Computed values

Q: What does HSE06 give for tetragonal barium bismuth oxide (Ba4Bi2O) [I4mm, no. 107]?
A: The calculated electronic band gap is 1.12 eV.

Task: estimate the MS0 result for AgInHfS3 [Cmcm].
Answer: calculated electronic band gap 0.93 eV